{"compound": "BeSnAsP", "space_group": "Cc", "method": "DFT-r2SCAN", "magnetic moment per atom [Bohr magnetons per atom]": 0.00}
{"compound": "CrMnB3", "space_group": "Cmcm", "method": "DFT-r2SCAN", "remark": "the magnetic order is undecided", "magnetic moment per atom [Bohr magnetons per atom]": 0.00}
{"compound": "Ca2In2Se5", "space_group": "P-3m1", "method": "r2SCAN+rVV10", "magnetic moment per atom [Bohr magnetons per atom]": 0.00}
{"compound": "Mn3Pt", "space_group": "P63/mmc", "method": "DFT-r2SCAN", "magnetic moment per atom [Bohr magnetons per atom]": 0.92}
{"compound": "EuB2S4", "space_group": "P2_1/c", "method": "DFT-r2SCAN", "remark": "the magnetic order is undecided", "magnetic moment per atom [Bohr magnetons per atom]": 1.00}
{"compound": "Sc2Mo", "space_group": "P4/nmm", "method": "DFT-r2SCAN", "remark": "the magnetic order is undecided", "magnetic moment per atom [Bohr magnetons per atom]": 0.21}
{"compound": "K2Cd(CO3)2", "space_group": "R-3m", "method": "optB86b-vdW", "magnetic moment per atom [Bohr magnetons per atom]": 0.00}
{"compound": "Zr8C3O2", "space_group": "R-3m", "method": "DFT-r2SCAN", "magnetic moment per atom [Bohr magnetons per atom]": 0.00}
{"compound": "Ta5Se2", "space_group": "I4/mmm", "method": "rev-vdW-DF2", "magnetic moment per atom [Bohr magnetons per atom]": 0.00}
{"compound": "Zn3In2Se6", "space_group": "R3", "method": "DFT-HSE06", "magnetic moment per atom [Bohr magnetons per atom]": 0.00}
{"compound": "Ti6C3O2", "space_group": "C2/m", "method": "DFT-r2SCAN", "magnetic moment per atom [Bohr magnetons per atom]": 0.00}
{"compound": "Pb7TeBr12", "space_group": "R-3", "method": "r2SCAN+rVV10", "magnetic moment per atom [Bohr magnetons per atom]": 0.00}
{"compound": "Co2GeAs", "space_group": "P2_1/c", "method": "DFT-PBEsol", "magnetic moment per atom [Bohr magnetons per atom]": 0.00}
{"compound": "TaRu2", "space_group": "Pnma", "method": "r2SCAN+rVV10", "magnetic moment per atom [Bohr magnetons per atom]": 0.00}
{"compound": "Tm5Cd3", "space_group": "P4/mmm", "method": "DFT-r2SCAN", "remark": "4f moments left out; the magnetic order is undecided", "magnetic moment per atom [Bohr magnetons per atom]": 0.00}
{"compound": "infinite-layer CaCuO2", "method": "r2SCAN+U", "magnetic moment per atom [Bohr magnetons per atom]": 0.00}
{"compound": "Al2MoO6", "space_group": "P4_2/mnm", "method": "DFT-HSE06", "magnetic moment per atom [Bohr magnetons per atom]": 0.00}
{"compound": "NaInSe2", "space_group": "I-42d", "method": "r2SCAN+rVV10", "magnetic moment per atom [Bohr magnetons per atom]": 0.00}
{"compound": "Ba3NiO5", "space_group": "I4/mcm", "method": "DFT-r2SCAN", "magnetic moment per atom [Bohr magnetons per atom]": 0.44}
{"compound": "ThSe", "space_group": "Fm-3m", "method": "DFT-r2SCAN", "magnetic moment per atom [Bohr magnetons per atom]": 0.00}
{"compound": "SrCa2O3", "space_group": "P-3m1", "method": "r2SCAN0", "magnetic moment per atom [Bohr magnetons per atom]": 0.00}
{"compound": "SrCaCu(PO4)2", "space_group": "Cm", "method": "r2SCAN+U", "magnetic moment per atom [Bohr magnetons per atom]": 0.00}
{"compound": "ScTaOs2", "space_group": "Fm-3m", "method": "DFT-r2SCAN", "magnetic moment per atom [Bohr magnetons per atom]": 0.00}
{"compound": "AgScSeS", "space_group": "P3m1", "method": "DFT-r2SCAN", "magnetic moment per atom [Bohr magnetons per atom]": 0.00}